compound & symmetry & case & theory & nearest-neighbour Ca–N distance, charge state 0 [Å] & distance of the Ca atom from the lattice site, charge 0 [Å] & nearest-neighbour Ca–N distance, charge state -1 [Å] & distance of the Ca atom from the lattice site, charge -1 [Å] \\
\hline
GaAl7N8 & Cm & Ca on Al's site, an ordered alloy, on the 2a site with 4 N neighbours at a mean 1.90 Å & r²SCAN & 2.19 & 0.14 & 2.21 & 0.04 \\